DFT results

Fe1 Mn1 Pt6 (Fm-3m) was studied in SevenNet-l3i5 (machine-learned potential), where its longitudinal acoustic velocity (polycrystalline average) equals 4.546 km/s, its polycrystalline transverse sound velocity equals 2.271 km/s and its Debye temperature from elastic wave velocities equals 307.1 K.